Calculated properties

Q: What does ωB97M-V//ωB97X-D3(BJ) give for the gas-phase dissociation InMeI2⁺ → InI2⁺ + CH3 (remark: not checked against measurements)?
A: The 0 K dissociation energy is 1.10 eV.

Q: What does ωB97M-V//ωB97X-D3(BJ) give for the gas-phase dissociation Ir(allyl)(CO)⁻ → Ir(allyl)⁻ + CO (remark: not checked against measurements)?
A: The 0 K dissociation energy is 2.95 eV.

Q: What does ωB97M-V//ωB97X-D3(BJ) give for the gas-phase dissociation CH2=CMeCOOMe⁺ → CH3OCO + CH3CCH2⁺ (parent molecule: methyl methacrylate) (remark: not checked against measurements)?
A: The 0 K dissociation energy is 2.32 eV.

Q: What does ωB97M-V//ωB97X-D3(BJ) give for the gas-phase dissociation MeNO2⁺ → CH2NO2⁺ (rearranged) + H (parent molecule: nitromethane) (remark: not checked against measurements)?
A: The 0 K dissociation energy is 2.40 eV.

Q: What does ωB97M-V//ωB97X-D3(BJ) give for anion dissociation (AlF(OH)2⁻ → Al(OH)2⁻ + F, gas phase) (remark: not checked against measurements)?
A: The 0 K dissociation energy is 5.47 eV.

Q: What does ωB97M-V//ωB97X-D3(BJ) give for the gas-phase dissociation RhCp2⁺ → RhCp + Cp⁺ (remark: not checked against measurements)?
A: The 0 K dissociation energy is 7.13 eV.

Task: estimate the ωB97M-V//ωB97X-D3(BJ) result for the gas-phase dissociation Ga(tBu)2⁺ → Ga(tBu) + tBu⁺ (remark: not checked against measurements).
Answer: 0 K dissociation energy 2.01 eV

Q: What does ωB97M-V//ωB97X-D3(BJ) give for the dissociation of gas-phase ZrCl2I⁺ into ZrCl2⁺ and I (remark: not checked against measurements)?
A: The 0 K dissociation energy is 3.12 eV.

Task: estimate the ωB97M-V//ωB97X-D3(BJ) result for the gas-phase dissociation AsBr⁺ → As⁺ + Br (remark: not checked against measurements; an atom's spin-orbit lowering may be too small).
Answer: 0 K dissociation energy 3.49 eV

Task: estimate the ωB97M-V//ωB97X-D3(BJ) result for the gas-phase reaction VO(NH2)⁻ → V(NH2) + O⁻ (remark: not checked against measurements; unsure, as CCSD(T) disagrees).
Answer: 0 K dissociation energy 5.87 eV

Q: What does ωB97M-V//ωB97X-D3(BJ) give for the gas-phase dissociation Mo(EtCp)(NO)⁻ → Mo(EtCp)⁻ + NO (remark: not checked against measurements)?
A: The 0 K dissociation energy is 3.58 eV.

Q: What does ωB97M-V//ωB97X-D3(BJ) give for the gas-phase dissociation SiMeI2⁻ → SiI2 + CH3⁻ (remark: not checked against measurements)?
A: The 0 K dissociation energy is 4.70 eV.

Q: What does ωB97M-V//ωB97X-D3(BJ) give for the gas-phase dissociation RhMe(CO)⁺ → Rh(CO) + CH3⁺ (remark: not checked against measurements; unsure, as CCSD(T) disagrees)?
A: The 0 K dissociation energy is 4.20 eV.

Q: What does ωB97M-V//ωB97X-D3(BJ) give for the gas-phase dissociation Si(NMe2)2(NEtMe)⁺ → Si(NMe2)(NEtMe)⁺ + NMe2 (remark: not checked against measurements)?
A: The 0 K dissociation energy is 4.58 eV.

Task: estimate the ωB97M-V//ωB97X-D3(BJ) result for the gas-phase dissociation HfCl3(OMe)⁻ → HfCl2(OMe)⁻ + Cl (remark: not checked against measurements).
Answer: 0 K dissociation energy 4.98 eV

Q: What does ωB97M-V//ωB97X-D3(BJ) give for OH⁺ formation by elimination of neutral Ga(OH)2 from gas-phase Ga(OH)3⁺ (remark: not checked against measurements)?
A: The 0 K dissociation energy is 6.37 eV.